Formula; Space group; Case; Functional; Remark; Result; experiment
(10-10)-oriented wurtzite cadmium(II) oxide surface; -; 12.6 Å film; HISS; -; calculated Eg^dir 1.942 eV; CdO (Fm-3m): smallest direct gap = 2.22 eV (polycrystal, optical, degenerate n-type, annealed at 800 C, Burstein-shifted, photocurrent spectroscopy)
ordered WS0.25Te1.75; P3m1, no. 156; -; CAM-B3LYP; doubtful; "calculated maximum gap around the Fermi energy 3.169 eV; calculated E_LUMO − E_HOMO 3.169 eV"; -
ordered Sn0.5Ge0.25Si0.25; P-6m2, no. 187; neutral Sn-site vacancy (V_Sn) (next to 3 Ge and 1 Sn), 32-atom cell; GGA-PBEsol; -; average DOS within approximately ±0.4 eV of the Fermi level 0.228 states/eV per atom; -
MgCdZn2Te4; Pm; neutral Zn-on-Cd antisite, 32-atom cell, from the pure elements; PET-OMat-S (machine-learned potential); -; formation enthalpy -0.06 eV; -
YGe; Pnma; (100) surface, 11.8 Å film; DFT-LDA; -; average DOS within approximately ±0.2 eV of the Fermi level 0.672 states/eV per atom; -
SrBe2PAs; I4mm, no. 107; neutral Be-site vacancy (V_Be), 25-atom cell; r2SCAN meta-GGA; -; "average outward displacement of the defect's nearest neighbors 0.034 Å; largest displacement magnitude among host-lattice atoms 0.121 Å"; -
Th2Al2C3; Pnnm; -; r2SCAN meta-GGA; -; enthalpy of formation -0.51 eV per atom; -
ordered AgGe2As1.5P1.5; P1, no. 1; -; SevenNet-0 (machine-learned potential); -; bulk modulus 49 GPa; -